First-principles data

Q: What does HSEsol give for NbCu2 (I4/mmm) (remark: without LO-TO splitting)?
A: The highest optical phonon frequency at Γ is 226 cm-1.

Q: What does DFT (PBEsol) give for TaAg2Ga3 (P4mm) (remark: without LO-TO splitting)?
A: The highest optical phonon frequency at Γ is 203 cm-1.

Q: What does DFT (PBEsol) give for Y$_{4}$GeO$_{8}$ (C2/m, No. 12) (remark: without LO-TO splitting)?
A: The highest optical phonon frequency at Γ is 736 cm-1.

Task: estimate the DFT (r2SCAN) result for BeZn$_{3}$Se$_{4}$ (Pm, No. 6) (+2.4% biaxial strain in the (010) plane, other dimensions held) (remark: without LO-TO splitting).
Answer: highest optical phonon frequency at Γ 433 cm-1

Task: estimate the DFT (PBEsol) result for NbAu$_{5}$ (Cmmm, No. 65) (-2.4% uniaxial strain along [001]) (remark: without LO-TO splitting).
Answer: highest optical phonon frequency at Γ 173 cm-1

Q: What does r²SCAN+D3(BJ) give for CsTiO$_{6}$I (P312, No. 149) (-2% biaxial strain in the (0001) plane) (remark: without LO-TO splitting)?
A: The highest optical phonon frequency at Γ is 715 cm-1.

Task: estimate the rVV10 result for ZrHf$_{2}$SSe$_{5}$ (P3m1, No. 156) (-1.5% uniaxial strain along [11-20]) (remark: without LO-TO splitting).
Answer: highest optical phonon frequency at Γ 304 cm-1

Task: estimate the MACE-MPA-0 (machine-learned potential) result for Zn$_{2}$Ga$_{2}$O$_{5}$ (R3m, No. 160) (+3% biaxial strain in the (10-10) plane, other dimensions held) (remark: without LO-TO splitting).
Answer: highest optical phonon frequency at Γ 573 cm-1

Task: estimate the DFT (r2SCAN) result for In3AlP3Sb (Cm) (on the lattice of Ga3AlP3Sb) (remark: without LO-TO splitting).
Answer: highest optical phonon frequency at Γ 513 cm-1

Q: What does DFT (r2SCAN) give for In$_{3}$BAs$_{3}$Sb (Pm, No. 6) (remark: without LO-TO splitting)?
A: The highest optical phonon frequency at Γ is 509 cm-1.

Task: estimate the DFT (LDA) result for VCo (Pm$\bar{3}$m, No. 221) (remark: without LO-TO splitting).
Answer: highest optical phonon frequency at Γ 198 cm-1

Task: estimate the DFT (PBEsol) result for Ag2ZnTiS2Te2 (Fmm2) (remark: without LO-TO splitting).
Answer: highest optical phonon frequency at Γ 392 cm-1

Task: estimate the DFT (r2SCAN) result for BaScAl (I4/mmm, No. 139) (remark: without LO-TO splitting).
Answer: highest optical phonon frequency at Γ 249 cm-1

Task: estimate the DFT (PBEsol) result for V$_{2}$Pt$_{3}$Zn (P4/mmm, No. 123) (-0.75% uniaxial strain along [001]) (remark: without LO-TO splitting).
Answer: highest optical phonon frequency at Γ 311 cm-1

Q: What does hybrid DFT (HSE06) give for CuAg (P-6m2) (remark: without LO-TO splitting)?
A: The highest optical phonon frequency at Γ is 184 cm-1.

Q: What does DFT (PBEsol) give for InGaB$_{2}$N$_{4}$ (I$\bar{4}$2m, No. 121) (remark: without LO-TO splitting)?
A: The highest optical phonon frequency at Γ is 894 cm-1.